Computed values

PBE run on wurtzite AlSb in P63mc finished: elastic constant C33 = 104.4 GPa, elastic constant C44 = 22.99 GPa
GFN1-xTB (tight binding) run on SnSi in Pmma finished: lowest optical-branch frequency at the BZ center (negative for an imaginary mode) = 18.34 1/cm
MS2 run on rhombohedral Bi in R-3m finished: average DOS within approximately ±0.4 eV of the Fermi level = 0.203 states/eV per atom
PET-OMAD-S (machine-learned potential) run on HfMoN in P3m1 finished: incompressibility = 229 GPa